Calculated properties

Calculations on Ge4Te3I2 (space group Cm) with r2SCAN yield a m_h* along the heaviest direction of 2.01 mₑ, a hole density-of-states effective mass of 0.56 mₑ, an energy separation between the highest and second-highest valence bands at the VBM k-point of 0.47 eV, a minimum VB1–VB2 splitting over states near the VBM of 0.26 eV and an average in-plane m_h* of 0.22 mₑ.
Calculations on rhombohedral HNaSe (space group R3m, no. 160) with r2SCAN+rVV10 yield a m_h* along the heaviest direction of 1.87 mₑ, an energy separation between the highest and second-highest valence bands at the VBM k-point of 0.00 eV, a closest approach in energy of the next band to the lowest conduction band in the vicinity of the CBM of 3.41 eV, a minimum VB1–VB2 splitting over states near the VBM of 0.00 eV, an energy separation between the CBM and the opposite-spin conduction band edge of 0.00 eV and an energy separation between the VBM and the opposite-spin valence band edge of 0.00 eV.
Calculations on rhombohedral Cl3CsSn (space group R3c, no. 161) with r2SCAN+rVV10 yield a m_h* along the heaviest direction of 0.98 mₑ, an energy separation between the highest and second-highest valence bands at the VBM k-point of 1.58 eV, a closest approach in energy of the next band to the lowest conduction band in the vicinity of the CBM of 0.00 eV, a minimum VB1–VB2 splitting over states near the VBM of 1.40 eV and a max(m_e*, m_h*) over all directions of 1.32 mₑ.
With r2SCAN, we obtain for 2H-LiNbS2 (space group P63/mmc) a m_h* along the heaviest direction of 0.64 mₑ, an energy separation between the highest and second-highest valence bands at the VBM k-point of 0.97 eV, a closest approach in energy of the next band to the lowest conduction band in the vicinity of the CBM of 0.45 eV, a minimum VB1–VB2 splitting over states near the VBM of 0.64 eV, an energy separation between the CBM and the opposite-spin conduction band edge of 0.00 eV and an energy separation between the VBM and the opposite-spin valence band edge of 0.00 eV.
Calculations on chalcopyrite CuInTe2 with r2SCAN yield a m_h* along the heaviest direction of 0.541 mₑ, an energy separation between the highest and second-highest valence bands at the VBM k-point of 0.00 eV and an averaged effective mass of the heavier carrier type (electron or hole) of 0.52 mₑ. In the lab, it shows a hole mass of 0.158 m_e (chalcopyrite, split-off, optical).
Calculations on tetragonal HgMoO4 (space group I41/a, no. 88) with r2SCAN yield a m_h* along the heaviest direction of 8.38 mₑ, an energy separation between the highest and second-highest valence bands at the VBM k-point of 0.32 eV, a closest approach in energy of the next band to the lowest conduction band in the vicinity of the CBM of 0.12 eV and a minimum VB1–VB2 splitting over states near the VBM of 0.00 eV.
With r2SCAN+rVV10, we obtain for monoclinic Cu3RbS2 (space group C2/m, no. 12) a m_h* along the heaviest direction of 17.46 mₑ, an energy separation between the highest and second-highest valence bands at the VBM k-point of 0.34 eV, a closest approach in energy of the next band to the lowest conduction band in the vicinity of the CBM of 0.61 eV, a minimum VB1–VB2 splitting over states near the VBM of 0.01 eV, an averaged effective mass of the heavier carrier type (electron or hole) of 0.82 mₑ and an e–h directional contrast of 13.2.
With r2SCAN+rVV10, we obtain for orthorhombic NbS3Tl (space group Pnma, no. 62) a m_h* along the heaviest direction of 1.94 mₑ, an energy separation between the highest and second-highest valence bands at the VBM k-point of 0.19 eV, a closest approach in energy of the next band to the lowest conduction band in the vicinity of the CBM of 0.00 eV, a minimum VB1–VB2 splitting over states near the VBM of 0.00 eV, an energy separation between the CBM and the opposite-spin conduction band edge of 0.00 eV and an energy separation between the VBM and the opposite-spin valence band edge of 0.00 eV.